Calculated properties

Task: estimate the r2SCAN result for a Ga atom (bonded to 4 O; 3.50 Å from the defect) at an O vacancy (charge 0; the missing O was bonded to 3 Ga; nearest metals Ga at 1.4 Å, Ga at 1.9 Å, Ga at 2.7 Å, Zn at 3.2 Å and Ga at 3.5 Å) in non-crystalline Ga-Zn oxide of metal composition Ga:Zn = 2:1 (remark: not checked against measurements; a learned potential made the glass; with the core hole its sign may differ).
Answer: initial-state Ga 1s binding-energy shift (relative to its element's mean in the defect-free film) -0.18 eV and initial-state Ga 1s binding-energy shift (relative to the same atom without the defect) -0.14 eV

Task: estimate the HSE06 result for Li(Ga)-Al(Ga) in wurtzite gallium nitride (charge 0, spin 1, about C1 symmetry, nucleus: Al with 4 N at 1.84 to 1.92 Å, part of the defect, 3.86 Å from the atom with the most spin) (remark: the isotropic part lacks core polarization).
Answer: isotropic ²⁷Al hyperfine coupling a -1.38 MHz and axial ²⁷Al hyperfine coupling b (A∥ = a + 2b) 0.23 MHz

Task: estimate the PBEsol ΔSCF on HSE06 geometries result for a Si atom (bonded to 1 O at 1.63 Å, 2 N at 1.71 to 1.72 Å and 1 Si at 2.42 Å; 1.4 Å from the defect's centre; 1.0 Å into the amorphous Si4O5N2 from the interface) at an N vacancy (charge 0; spin moment 1 μB; 0.4 Å into the amorphous Si4O5N2 from the interface) in a stack of Si₄O₅N₂ layer on the (001) surface of silicon (remark: atoms' shifts narrowly missed their lab check; one small model of the interface; the mean of any spin-split line; the frozen core made Si's shifts 12% too large in test molecules; includes this model's interface dipole).
Answer: core-level Si 2p binding-energy shift (relative to the mean line inside the Si without the defect) 1.88 eV

Task: estimate the HSE06 on r2SCAN+rVV10 geometries result for polar o-Hf₀.₅Zr₀.₅O₂ with 3.12% of the cations replaced by Zn and 1.56% of the O sites left vacant as compensation (on a (001) polar-phase template at +2% epitaxial strain, in its own energetically favored orientation, one Zr₁₆Hf₁₅ZnO₆₃ quasirandom configuration) (remark: not checked against measurements).
Answer: energy relative to the polar Pca21 film -13.3 meV per formula unit

Task: estimate the HSE06 ΔSCF on r2SCAN+rVV10 geometries result for a surface O atom (bonded to 2 H and Hf; donating an H bond to O; 0.1 Å below the adsorbate-free surface's top heavy atom) beside reacted SiMeCl3 (split into CH3Cl2Si (on O) and Cl (on Hf)) on am-HfO₂ with a surface OH concentration of 6.7 per nm² (coverage = 0.84/nm2) (remark: its lab check passed, but had no case like this; one small patch, and a learned potential made the glass; other products may be lower).
Answer: core-level O 1s binding energy (from the vacuum level of the adsorbate-free surface, calibrated to one measured line) 538.78 eV and core-level O 1s binding-energy shift (relative to the substrate's own line) 4.43 eV

Q: What does PBEsol give for the band of the symmetric Si-Cl stretch of Cl bonded to Si (mixed with the skeletal bend at Si bonded to two Cl, O and Si; the 3rd highest in wavenumber of 3 such; one mode per cell) at the reacting site before the step O-Si(SiCl3)Cl2* + H2O → O-Si(SiCl3)Cl(OH)* + HCl (earlier: Si2Cl6 binds at O-H and loses Cl as HCl; SiCl3 = trichlorosilyl) on amorphous InGaZnO4 with 6.9 OH per nm² (1.2 nm² cell) (remark: not checked against measurements; one small patch, and a learned potential made the glass)?
A: The infrared intensity (per cell, field normal to the surface) is 17 km/mol.

Q: What does r2SCAN give for Cᵢ-Mg(Si) in 4H-silicon carbide (Si site with quasi-cubic stacking, spin magnetic moments of 0 μB in the +2 charge state and 1 μB in the +1 charge state, with the +2 state in a metastable atomic configuration) (remark: it has rearranged away from the named sites; the same atoms are lower as another defect; such energies were too low in their lab check)?
A: The vertical emission energy if radiative (electron capture at charge +2) is 2.09 eV and the vertical photoionization energy (hole release from charge +2) is 0.52 eV.

Q: What does rev-vdW-DF2 give for an ordered monolayer of the alcohol C18H38O (R-OH → RO* + H*, R = octadecyl, H* on a surface anion) on bare (100) surface of MgO (4.55 × 10¹⁴ molecules/cm², 2 per cell) (remark: protons moved, so the layer isn't quite the equation's product)?
A: The number of gauche bonds in the tails is 0 per cell, the mean number of bonds to the surface is 1 per molecule and the mean bond length from the molecule's O to the surface's Mg is 2.08 Å.

Q: What does r2SCAN+rVV10//rev-vdW-DF2 give for the bond-breaking step that turns adsorbed SiClF₃ into adsorbed SiF₃ plus chlorine adatom on Si/Ti-terminated Ti₅Si₃(0001) (remark: the same calculation in rev-vdW-DF2 missed its lab check; run without spin, with rev-vdW-DF2's change with spin added; the program warned about an electronic state)?
A: The activation barrier from the adsorbed reactant is 0.60 eV and the energy of the transition state relative to the gas-phase reactant is -1.39 eV.

Task: estimate the rev-vdW-DF2 result for an ordered monolayer of the sulfonic acid C18H38O3S (R-SO3H → RSO3* + H*, R = octadecyl, H* on a surface anion) on bare tetragonal SrTiO3(001), SrO-ended (3.3 × 10¹⁴ molecules/cm², 1 per cell) (remark: this kind of calculation missed its lab check; such changes were mostly too negative).
Answer: change in work function on coating (the step in the vacuum level, with no band bending) 1.18 eV

Q: What does rev-vdW-DF2 give for the reaction Rh(C2H4)2(Cp)* → Rh(cyclo[CCHCHCHCH])(C2H4)2* + H* on Rh(100) (remark: this method missed its lab check; the barrier may be far too high, as the path may not begin at the reactant's lowest pose)?
A: The energy of the transition state relative to the gas-phase reactant is -2.97 eV.

Q: What does r2SCAN give for a Ga atom (neighbours O at 1.82, 1.86, 1.90 and 1.94 Å; nearest metal Ga at 2.94 Å; 2.2 Å from the defect) at an O vacancy (charge +2; the missing O was bonded to 3 Ga; nearest metals Ga at 2.2 Å, Ga at 2.3 Å, Ga at 2.4 Å, Ga at 2.9 Å and Ga at 3.3 Å) in amorphous Ga-Zn oxide (Ga:Zn = 5:1) (remark: not checked against measurements; a learned potential made the glass; without the cell's charged background, about 0.2 eV higher per unit of positive charge; with the core hole its sign may differ)?
A: The initial-state Ga 1s binding-energy shift (relative to its element's mean in the defect-free film) is 0.51 eV and the initial-state Ga 1s binding-energy shift (relative to the same atom without the defect) is 0.81 eV.

Q: What does HISS give for Pt on Ga's site in zinc-blende GaP [F-43m] (net spin 1 μB at charge 0 and 0 μB at charge -1) (remark: the spin is unsure; a lower electronic state was found; such values missed their lab check)?
A: The relaxation energy (charge 0, from the geometry of charge -1) is 0.25 eV, the Huang Rhys factor (charge 0, from the geometry of charge -1) is 17, the effective phonon energy (charge 0, along the 0/-1 configuration coordinate) is 13 meV, the relaxation energy (charge -1, from the geometry of charge 0) is 0.20 eV, the Huang Rhys factor (charge -1, from the geometry of charge 0) is 15 and the effective phonon energy (charge -1, along the 0/-1 configuration coordinate) is 12 meV.

Task: estimate the PBEsol on HSE06 geometries result for Y(Al)-Y(Al) in α-aluminum oxide [R3̄c] (spin-1 center in the +2 charge state, symmetry close to C1).
Answer: net spin on all the Al atoms -0.02 electrons, net spin on all the O atoms 2.00 electrons and net spin on all the Y atoms 0.02 electrons

Q: What does r2SCAN give for Y(Zr)-Ti(Zr) in monoclinic zirconium dioxide (most stable configuration of each charge state) (remark: the pair may not be bound; the supercell may bias an open shell's anisotropy; not checked against measurements)?
A: The lowest principal value of the elastic dipole (positive if it expands the crystal) (charge -2, Fermi level at the valence band top) is 2.3 eV, the middle principal value of the elastic dipole (positive if it expands the crystal) (charge -2, Fermi level at the valence band top) is 3.5 eV and the highest principal value of the elastic dipole (positive if it expands the crystal) (charge -2, Fermi level at the valence band top) is 12.3 eV.

Q: What does HSE06 + one-dimensional multiphonon theory give for the Oᵢ defect in ordered Hf₀.₅Zr₀.₅O₂ [Pc] (spin magnetic moments of 1 and 0 μB in charge states -1 and -2, respectively) (remark: one charge is never the lowest (negative U); such values missed their lab check badly, and real capture can be far faster)?
A: The direct multiphonon capture cross-section at 300 K (electron capture at charge -1) is 2.7e-23 cm², the direct multiphonon capture cross-section at 450 K (electron capture at charge -1) is 9.8e-22 cm², the direct multiphonon capture coefficient at 300 K (electron capture at charge -1) is 2.4e-16 cm³/s and the activation energy of the capture cross-section near 300 K (electron capture at charge -1) is 0.22 eV.

Q: What does r2SCAN+rVV10 give for unsupported single-layer h-BN containing one N monovacancy (V_N) with a single H atom on it (the defect, once relaxed, is different on its two sides, one of which is termed upper) (remark: only between two bound sites, not for getting free; leaving the opening costs more)?
A: The zero-point correction to the barrier to pass through the sheet from where it lands (from above) is 0.01 eV.

Q: What does r2SCAN+rVV10 give for H-terminated Ge(110) (one H per top Ge atom) with 6.6 H per nm² replaced by Cl (surface area of 1.36 nm² per cell) (remark: from a provisional projection)?
A: The mean ICOHP of the intact back bonds to Ge before the modification (surface Ge bonded to 1 Cl of the added atoms) is -5.32 eV and the mean ICOHP of the intact back bonds to Ge after the modification (surface Ge bonded to 1 Cl of the added atoms) is -5.33 eV.

Task: estimate the LAK on r2SCAN geometries result for ZnSe (F-43m) with P on 6.25% of the Se sites (1.4×10²¹ cm⁻³) (periodic array of neutral dopants, at the undoped r2SCAN lattice, no spin-orbit coupling) (remark: the same calculation in HSE06 missed its lab check; the mass is rough, as the band is strongly mixed).
Answer: optical effective mass of the holes 0.732 m_e and unscreened plasma energy 1.61 eV

Task: estimate the PBE0-D3(BJ) on r2SCAN+rVV10 geometries result for the reaction P-O + HBr → P-Br + H-O of one molecule with one P-O bond in phosphosilicate glass with one P to eight Si (modelled as Si32P4O74) (at one 1.6 Å bond picked for a low transition state, with the attacked P bonded to 4 O, and the leaving O to 2 P at an angle of 133° to the bond) (remark: the same calculation in r2SCAN+rVV10 missed its lab check on reaction energies; the glass is a bond-switching model).
Answer: reaction energy (from the free gas and the empty glass, negative if favourable) 0.89 eV

Task: estimate the harmonic transition-state theory on optB88-vdW//rev-vdW-DF2 result for the reaction NiCl* → Ni* + Cl* on Al-terminated Ni2Al3(10-11) (remark: the same calculation in rev-vdW-DF2 missed its lab check on barriers).
Answer: log10 of the forward rate constant in s⁻¹ (200 °C) 9.3, log10 of the forward rate constant in s⁻¹ (300 °C) 9.8, log10 of the forward rate constant in s⁻¹ (400 °C) 10.3 and log10 of the backward rate constant in s⁻¹ (300 °C, per site at unit coverages) 10.7

Q: What does rev-vdW-DF2 give for the band of the Si-H stretch of SiH bonded to three Ir (one mode per cell) at the reacting site after the step SiH3* → SiH2* + H* (earlier: SiH4 dissociates at its bond to H) on uncovered (111) face of iridium (in-plane cell area of 1.0 nm²) (remark: such values missed their lab check in r2SCAN+rVV10; one H had left the Si atom beforehand, which the equation doesn't show; the product may have lower forms)?
A: The harmonic wavenumber is 2145 cm-1.

Task: estimate the rev-vdW-DF2//r2SCAN+rVV10 result for the removal of one surface atom as AgO(g) on initially clean Ag(100) after adsorption of 12.0 O atoms per nm² (surface area of 1.33 nm² per cell) (remark: not checked against measurements; a rebuilt layer, which a real surface needn't reach; an upper bound).
Answer: removal energy (at the easiest site found, with any ligands taken from the surface) 4.18 eV

Task: estimate the r2SCAN with semicore states result for a Zn atom (bonded to 4 O at 1.84 to 2.14 Å) in non-crystalline Ga-Zn oxide of metal composition Ga:Zn = 1:2 (quenched structure 7, no defects) (remark: such values missed their lab check; a learned potential made the glass; the sign means little, as η is near 1).
Answer: quadrupole coupling C_Q of ⁶⁷Zn 27.1 MHz

Task: estimate the r2SCAN on HSE06 geometries result for Hᵢ-Si(Y) in cubic yttria [Ia3̄] (charge +1, spin 1/2, on the Y site with 6 O at a mean 2.28 Å, about C1 symmetry, nucleus: H with 1 O at 1.00 Å and 2 Y at 2.64 to 2.71 Å, part of the defect, 2.1 Å from the atom with the most spin) (remark: this charge is never the stable one).
Answer: isotropic ¹H hyperfine coupling a -13.4 MHz, axial ¹H hyperfine coupling b (A∥ = a + 2b) 34.9 MHz and net spin on the atom (in its Voronoi cell) 0.244 electrons

Task: estimate the r2SCAN+rVV10 result for an isolated Mn adatom at the A step of stepped Ru(0001) (square microfacet) (remark: this method missed its lab check on metal adatoms; the slab's magnetism may be an artefact).
Answer: adsorption energy at the step's foot, from the free atom (negative if bound) -4.442 eV

Task: estimate the r2SCAN ΔSCF on r2SCAN+rVV10 geometries result for a C atom (in C5H5Co; bonded to H, 2 C and Co; one of 5 alike) of the adsorbed product of the step Co(C5H5)(CO)* → Co(C5H5)* + CO* (earlier: CoCp(CO)2 dissociates at its bond to CO) on uncovered (0001) face of cobalt (coverage = 1.19/nm2) (remark: its lab check passed, but had no case like this; the product may have lower forms).
Answer: core-level C 1s binding energy (from the Fermi level, calibrated to one measured line) 283.88 eV

Task: estimate the LAK ΔSCF on r2SCAN geometries result for an O atom (neighbours Ga at 1.90 Å (which has 4 O), Zn at 1.92 Å (4 O), Ga at 1.95 Å (5 O), Zn at 2.40 Å (4 O); 2.44 Å from the defect) at interstitial H (charge -1; as H on metal; nearest metals Ga at 1.7 Å, Zn at 1.9 Å, Zn at 2.6 Å, Ga at 3.1 Å and Ga at 3.3 Å) in amorphous InGaZnO_x (In/Ga/Zn molar ratio 1/4/1) (remark: not checked against measurements; a learned potential made the glass; usually not the lowest form at this charge; without the cell's charged background, about 0.2 eV higher per unit of positive charge).
Answer: core-level O 1s binding-energy shift (relative to its element's mean in the defect-free film) -0.52 eV

Q: What does rev-vdW-DF2 give for an ordered monolayer of the amine C6H7N (R-NH2 → RNH2*, R = phenyl) on clean Re(0001) single-crystal surface (remark: this kind of calculation missed its lab check; at one density or more, not every molecule is bonded to the surface; at one density or more, a ring has leant over, and binds through its carbons)?
A: The packing density with the lowest energy per molecule (out of 3.81, 4.36 and 5.08) is 3.81 molecules/nm².

Task: estimate the r2SCAN+rVV10 on rescaled r2SCAN geometries result for one Br atom captured by the Al monovacancy in AlTiN₂ [I4₁/amd] (neighbours of Br: 6 N, 3 Ti, 1 Al, one host Ti hopped from its site into a site of Al, vacancy creation counted, Br from Br₂ gas, removed Al to the pure element) (remark: not checked against measurements).
Answer: solution energy (without zero-point energy) 8.70 eV and solution energy (with zero-point energy from r2SCAN) 8.74 eV

Task: estimate the r2SCAN result for Mo at the coincidence interface of Rh(111) with N-terminated TiN(111) (one solute atom per 1.00 nm², matched at 16:13 surface cells, rotated by 13.9°, TiN strained by -0.4% and -0.4%) (remark: not checked against measurements; an idealized interface, with no sites tried inside the TiN).
Answer: segregation energy from a substitutional site in bulk Rh (negative if bound) (most stable site) -0.47 eV

Q: What does G0W0@ωB97X-D3(BJ)//ωB97X-D3(BJ) give for gaseous Hf(O)H (name: hydridooxohafnium) (remark: not checked against measurements)?
A: The binding energy of occupied level 1 (counted from the highest, with levels of like energy grouped) is 7.5 eV, the binding energy of occupied level 2 (counted from the highest, with levels of like energy grouped) is 10.7 eV, the binding energy of occupied level 3 (counted from the highest, with levels of like energy grouped) is 11.0 eV, the binding energy of occupied level 4 (counted from the highest, with levels of like energy grouped) is 11.3 eV, the binding energy of occupied level 5 (counted from the highest, with levels of like energy grouped) is 11.3 eV and the binding energy of occupied level 6 (counted from the highest, with levels of like energy grouped) is 11.5 eV.